DFT results

Al2SiO5 (Cmcm) / r²SCAN+D3(BJ) / ΔE$_f$ -3.14 eV/atom; vs measured: Al2SiO5 (sillimanite, Pnma): formation enthalpy -2587.8 kJ/mol (298 K)
ordered In$_{0.625}$Al$_{0.375}$Sb (Cm, monoclinic) / MACE-MPA-0 (machine-learned potential) / θ$_D$ from the mean sound velocity 202.1 K
ordered GaAs$_{0.5}$Sb$_{0.5}$ (Cm, monoclinic), -3% uniaxial strain along [100] / DFT-r2SCAN / mean atomic volume 25.2 Å^3/atom
Ti$_3$In (Pm$\bar{3}$m, cubic) / DFT (LDA) (remark: doubtful) / average Fermi velocity 2.152 10⁵ m/s
Mg$_3$V$_2$O$_8$ (Cmce, orthorhombic), +3.6% uniaxial strain along [001], other dimensions held / DFT-HSE06 / calculated direct band gap 4.922 eV; vs measured: unstrained Mg3V2O8 (Cmce): optical gap 3.85 eV (fundamental absorption boundary, optical absorption)
ordered SrAuAs$_{0.75}$P$_{0.25}$ (Imm2, orthorhombic), -1% biaxial strain in the (001) plane / DFT-r2SCAN / strain energy per atom 1.171 meV per atom / half-trace of the in-plane stress tensor (compression negative) -0.735 GPa
HfSc$_3$Ta$_4$Ga$_4$ (I4mm, tetragonal), -3% uniaxial strain along [100] / DFT-PBEsol / near-Fermi-level density of states (DOS, window half-width ≈ 0.4 eV) 0.771 states/eV per atom / uniaxial stress σ (positive in tension) -8.114 GPa
TaP (I4$_1$md, tetragonal), -0.8% biaxial strain in the (001) plane / DFT (LDA) / mean atomic volume 15.2 Å^3/atom
ScTeBr (C2/m, monoclinic) / MACE-MPA-0+D3(BJ) (machine-learned potential) / minimum optical phonon frequency ω$_{min}$ at the Γ point (imaginary modes negative) 41.78 cm-1
VCu$_3$ (Pm$\bar{3}$m, cubic) / PBEsol+DMFT / largest local d moment surviving at long times in the paramagnet 3.012 μB / maximum short-time (τ = 0) d-shell moment 3.273 μB
RbCo2P2 (I4/mmm), on the lattice of CsCo2P2 / DFT-PBEsol / calculated E$_{gap}$ 0.00 eV
Cs$_2$RhF$_5$ (P4/mmm, tetragonal) / DFT-r2SCAN / mean atomic volume 21.9 Å^3/atom
Pb$_5$SnTe$_6$ (C2/m, monoclinic) / rev-vdW-DF2 (remark: doubtful) / m$_e$* 0.13 m_0
ordered Si$_{0.5}$Ge$_{0.125}$Sn$_{0.375}$ (Cm, monoclinic), -3% uniaxial strain along [100] / PBEsol+SOC / near-Fermi-level density of states (DOS, window half-width ≈ 0.2 eV) 0.052 states/eV per atom
CuAu$_2$Zn$_3$ (P4/mmm, tetragonal) / DFT-HSE06 / minimum optical phonon frequency ω$_{min}$ at the Γ point (imaginary modes negative) 58.76 cm-1
half-Heusler ScPtSb (F$\bar{4}$3m, cubic) / PET-OMAD-S (machine-learned potential) / G$_H$ 53.28 GPa / Young's modulus (Voigt–Reuss–Hill average) 137.7 GPa / elastic modulus C$_{11}$ 166.4 GPa / elastic modulus C$_{12}$ 82.29 GPa / elastic modulus C$_{44}$ 62.39 GPa / highest Γ-point phonon frequency of the simulation cell 247.4 cm-1
Ba2AlSbO6 (Fm-3m) / DFT-PBEsol / G$_H$ 102.7 GPa / Young's modulus (Voigt–Reuss–Hill average) 254.0 GPa / elastic modulus C$_{11}$ 252.2 GPa / elastic modulus C$_{12}$ 114.7 GPa / elastic modulus C$_{44}$ 134.5 GPa
Y$_3$Rh$_2$In (P4/mmm, tetragonal) / DFT-PBEsol / mean atomic volume 21.5 Å^3/atom
NiIn$_2$ (Fm$\bar{3}$m, cubic) / DFT-r2SCAN / highest Γ-point phonon frequency of the simulation cell 194.8 cm-1
CdI2-type SiS$_2$ / r²SCAN+D4 / calculated E$_{gap}$ 1.73 eV
CrB-type NbB (Cmcm), +3% biaxial strain in the (010) plane / DFT-r2SCAN (remark: without LO-TO splitting) / ω$_{max}$(Γ) 542 cm-1
Sr$_2$AgAuO$_4$ (C2/m, monoclinic), +0.5% biaxial strain in the (100) plane / DFT-HSE06 / calculated direct band gap 1.931 eV / strain energy per atom 0.332 meV per atom / half-trace of the in-plane stress tensor (compression negative) 0.696 GPa
BSe (Fmm2) / r²SCAN+rVV10 / mean atomic volume 16.5 Å^3/atom
In$_5$GaP$_4$As$_2$ (P3m1, trigonal), on the lattice of In5GaP4Sb2 / DFT-r2SCAN / mean nearest-neighbor separation 2.591 Å / ⟨d$_{NN}$⟩ (As site, 4-fold coordination) 2.672 Å